First-principles data

DFT (r2SCAN) run on LaYAl₂ (Fm3̄m), Zn_Al center, 1 in 16 finished: average DOS within approximately ±0.4 eV of the Fermi level = 0.422 states/eV per atom
hybrid DFT (HSE06) run on IrNi₃Si₄ (R3), V_Ni× center, 32-atom cell finished: average DOS within approximately ±0.4 eV of the Fermi level = 0.205 states/eV per atom
WC run on Hf₃MnIr₂ (P4/mmm), Ir_Mn× center, 24-atom cell finished: average DOS within approximately ±0.4 eV of the Fermi level = 0.656 states/eV per atom
DFT (r2SCAN) run on Ni₄Cu₃Al (Pmm2), Ni_Cu× center (site 2 of 3), 32-atom cell finished: average DOS within approximately ±0.4 eV of the Fermi level = 0.817 states/eV per atom